Computed values

Compound, Symmetry, Theory, Real part of the dielectric constant at a wavelength of 633 nm, Imaginary part of the relative permittivity at 633 nm
Ir4Ag2B3, Amm2, r²SCAN, 1.5, 15
Au₅RhCa₆, Immm, r²SCAN, -10, 10
Ba4SrAl6, P-6m2, r²SCAN, -0.51, 17
Ga₃Pt₃Ni₂, P6₃/mcm, r²SCAN, -3.0, 21